* monolayer PtSSe stacked on monolayer WSi₂N₄: HSE06 with r²SCAN's spin-orbit shift calculated band gap Eg of the bottom layer 2.730 eV, calculated band gap Eg of the top layer 2.111 eV
* monolayer WSSe stacked on monolayer PtTeS: HSE06 with r²SCAN's spin-orbit shift (remark: unreliable, as it has next to no gap) calculated band gap Eg of the bottom layer 1.230 eV, calculated band gap Eg of the top layer 1.904 eV
* HfSeS on ZrS2: HSE06 with r²SCAN's spin-orbit shift calculated band gap Eg of the bottom layer 1.981 eV, calculated band gap Eg of the top layer 1.411 eV
* monolayer antimony telluride stacked on monolayer PtSTe: HSE06 with r²SCAN's spin-orbit shift calculated band gap Eg of the bottom layer 1.230 eV, calculated band gap Eg of the top layer 0.718 eV
* ZrSeS on SnS2: HSE06 with r²SCAN's spin-orbit shift calculated band gap Eg of the bottom layer 2.457 eV, calculated band gap Eg of the top layer 1.376 eV
* monolayer tin diselenide stacked on monolayer hafnium trisulfide: HSE06 with r²SCAN's spin-orbit shift calculated band gap Eg of the bottom layer 1.937 eV, calculated band gap Eg of the top layer 1.452 eV
* monolayer In2Se3-tet stacked on monolayer gallium selenide: HSE06 with r²SCAN's spin-orbit shift calculated band gap Eg of the bottom layer 2.983 eV, calculated band gap Eg of the top layer 1.504 eV
* monolayer arsenene stacked on monolayer MoSi₂N₄: HSE06 with r²SCAN's spin-orbit shift calculated band gap Eg of the bottom layer 2.396 eV, calculated band gap Eg of the top layer 2.117 eV
* MoTeS on Mo0.75W0.25S2: HSE06 with r²SCAN's spin-orbit shift calculated band gap Eg of the bottom layer 2.064 eV, calculated band gap Eg of the top layer 1.490 eV
* monolayer molybdenum sulfide selenide stacked on monolayer palladium diselenide: HSE06 with r²SCAN's spin-orbit shift calculated band gap Eg of the bottom layer 2.252 eV, calculated band gap Eg of the top layer 1.938 eV
* monolayer MoSTe stacked on monolayer WSSe: HSE06 with r²SCAN's spin-orbit shift calculated band gap Eg of the bottom layer 1.904 eV, calculated band gap Eg of the top layer 1.490 eV
* monolayer PtSTe stacked on monolayer tungsten diselenide: HSE06 with r²SCAN's spin-orbit shift calculated band gap Eg of the bottom layer 1.720 eV, calculated band gap Eg of the top layer 1.230 eV
* GaS on WSe2: HSE06 with r²SCAN's spin-orbit shift calculated band gap Eg of the bottom layer 1.720 eV, calculated band gap Eg of the top layer 3.297 eV
* monolayer Mo₀.₇₅W₀.₂₅Te₂ stacked on monolayer PtSTe: HSE06 with r²SCAN's spin-orbit shift calculated band gap Eg of the bottom layer 1.230 eV, calculated band gap Eg of the top layer 1.328 eV
* monolayer arsenene stacked on monolayer tin selenide: HSE06 with r²SCAN's spin-orbit shift calculated band gap Eg of the bottom layer 1.510 eV, calculated band gap Eg of the top layer 2.117 eV
* ZrNBr on ZrSe3: HSE06 with r²SCAN's spin-orbit shift calculated band gap Eg of the bottom layer 1.222 eV, calculated band gap Eg of the top layer 2.579 eV
* MoSTe on GaSe: HSE06 with r²SCAN's spin-orbit shift calculated band gap Eg of the bottom layer 2.983 eV, calculated band gap Eg of the top layer 1.490 eV
* monolayer ZrSeS stacked on monolayer platinum diselenide: HSE06 with r²SCAN's spin-orbit shift calculated band gap Eg of the bottom layer 1.741 eV, calculated band gap Eg of the top layer 1.376 eV
* MgAl2S4 on ZrNCl: HSE06 with r²SCAN's spin-orbit shift calculated band gap Eg of the bottom layer 2.881 eV, calculated band gap Eg of the top layer 3.018 eV
* WSeS on PdS2: HSE06 with r²SCAN's spin-orbit shift calculated band gap Eg of the bottom layer 2.214 eV, calculated band gap Eg of the top layer 1.904 eV
* monolayer tungsten sulfoselenide stacked on monolayer Mo₀.₇₅W₀.₂₅Te₂: HSE06 with r²SCAN's spin-orbit shift calculated band gap Eg of the bottom layer 1.328 eV, calculated band gap Eg of the top layer 1.904 eV
* HfSeS on Mo0.75W0.25S2: HSE06 with r²SCAN's spin-orbit shift calculated band gap Eg of the bottom layer 2.064 eV, calculated band gap Eg of the top layer 1.411 eV
* monolayer Mo₀.₅W₀.₅Te₂ stacked on monolayer platinum diselenide: HSE06 with r²SCAN's spin-orbit shift calculated band gap Eg of the bottom layer 1.741 eV, calculated band gap Eg of the top layer 1.286 eV
* MoS2 on ZrS3: HSE06 with r²SCAN's spin-orbit shift calculated band gap Eg of the bottom layer 2.013 eV, calculated band gap Eg of the top layer 2.074 eV